Calculated properties

O vacancy decorated with 2 H atoms near the amorphous HfO2/amorphous In2O3 interface, 0.6 angstroms inside the In2O3 (amorphous) from interface 1; HSE06 hybrid DFT (remark: one site in one model; a lower structure may be missing; the passivant doesn't stay bonded at the defect; binding against interstitial H probably comes from the glass's unlike sites, not an attraction; includes a wider rearrangement of the stack; not checked against measurements); interstitial-H binding energy (positive if bound) relative to 2 separate H_i 4.9 Å into amorphous In2O3, Fermi energy at the a-In2O3 gap center 0.59 eV